{"formula": "Hf2N5NbW2", "sg": "Cm", "xc": "DFT (PBEsol)", "mean distance from the W site to its 6 nearest neighbours [Å]": 2.215}
{"formula": "Zr5WN6", "sg": "C2/m", "xc": "DFT (PBEsol)", "mean distance from the W site to its 6 nearest neighbours [Å]": 2.248}
{"formula": "Hf3N6Ti2W", "sg": "Pm", "xc": "DFT (PBEsol)", "mean distance from the W site to its 6 nearest neighbours [Å]": 2.192}
{"formula": "PtS2Se2W", "sg": "P2/m", "xc": "rVV10", "mean distance from the W site to its 6 nearest neighbours [Å]": 2.494}
{"formula": "Hf2WGeO8", "sg": "P2", "xc": "r2SCAN meta-GGA", "mean distance from the W site to its 6 nearest neighbours [Å]": 1.944}
{"formula": "HfZrW2S8", "sg": "C2/m", "xc": "r2SCAN meta-GGA", "mean distance from the W site to its 6 nearest neighbours [Å]": 2.434}